{"formula": "CuZnHgBSe4", "sg": "I-4", "xc": "MACE-MPA-0 (machine-learned potential)", "bulk modulus [GPa]": 63}
{"formula": "ordered Sr1.5Ca0.5Zn", "sg": "P4/mmm", "xc": "HSE", "bulk modulus [GPa]": 19}
{"formula": "Hf3CN2", "sg": "I4/mmm", "xc": "SevenNet-l3i5 (machine-learned potential)", "bulk modulus [GPa]": 260}
{"formula": "RuRhInSn", "sg": "F-43m", "xc": "HISS", "bulk modulus [GPa]": 197}
{"formula": "CoNiCu10", "sg": "C2/m", "xc": "SevenNet-l3i5 (machine-learned potential)", "bulk modulus [GPa]": 173}
{"formula": "BeZnSi2Bi4", "sg": "I-4", "xc": "N12", "bulk modulus [GPa]": 44}
{"formula": "MgCdZnS3", "sg": "P3m1", "xc": "GGA-PBEsol", "bulk modulus [GPa]": 64}
{"formula": "Be2SSe", "sg": "I-42d", "xc": "PET-OMAD-S (machine-learned potential)", "bulk modulus [GPa]": 84}
{"formula": "CuAg4Sn", "sg": "C2/m", "xc": "GGA-PBEsol", "bulk modulus [GPa]": 109}
{"formula": "Cs2AuH5", "sg": "I4mm", "xc": "GGA-PBEsol", "bulk modulus [GPa]": 12}
{"formula": "galena (PbS)", "sg": "Fm-3m", "xc": "r²SCAN", "bulk modulus [GPa]": 58, "observed": "bulk modulus = 62.8 GPa (rocksalt (B1))"}
{"formula": "CaScTeSe", "sg": "R3m", "xc": "PET-OMat-S (machine-learned potential)", "bulk modulus [GPa]": 53}
{"formula": "Ni3CuSi2", "sg": "P6/mmm", "xc": "GGA-PBEsol", "bulk modulus [GPa]": 175}
{"formula": "Ga4AlN2As3", "sg": "R3m", "xc": "PET-OMat-S (machine-learned potential)", "bulk modulus [GPa]": 79}
{"formula": "CuMg2AlS4", "sg": "I-4", "xc": "PET-OMAD-S (machine-learned potential)", "bulk modulus [GPa]": 69}
{"formula": "Nb6PdGa", "sg": "Pm-3", "xc": "PET-OMat-S (machine-learned potential)", "bulk modulus [GPa]": 155}